First-principles data

a bilayer of H-WSTe (S-W-Te from the bottom) on MoSe2 sliding from AbA BcB to AbA CaC stacking, sites lettered from the bottom, anions in capitals, strained to a common lattice by LDA (remark: not checked against measurements) => peak interlayer shear stress (out of AbA BcB stacking) 723 MPa
antiparallel two-layer stack whose upper SnSe2 layer glides over the lower HfSe2 layer from AbC AcB to AbC BaC stacking order, bottom-up stacking notation, uppercase anions, strained into a commensurate 1×1 cell by LDA (remark: not checked against measurements) => peak interlayer shear stress (out of AbC AcB stacking) 422 MPa
a bilayer of GaSe-type In2SSe (S-In-In-Se from the bottom) on InSe sliding from AbbA BccB to AbbA CaaC stacking, sites lettered from the bottom, anions in capitals, strained to a common lattice by LDA (remark: not checked against measurements) => peak interlayer shear stress (out of AbbA BccB stacking) 391 MPa
bilayer of WSSe (S-W-Se from the bottom) on MoSSe (S-Mo-Se from the bottom) sliding from AbA BaB to AbA CbC stacking, bottom-up stacking notation, uppercase anions, strained into a commensurate 1×1 cell by LDA (remark: not checked against measurements) => peak interlayer shear stress on sliding from AbA BaB stacking 788 MPa
a bilayer of α-In2Se3 (fourfold side down) on α-In2Se3 (fourfold side up) sliding from AcBbA BcCaB to AcBbA CaAbC stacking, under a vertical pressure of 0.5 GPa, sites lettered from the bottom, anions in capitals by optB86b-vdW (remark: not checked against measurements; a layer's own planes slip at some shifts, so it may keep its form only by symmetry; sensitive to the choice of valence shells) => max. interlayer shear stress 414 MPa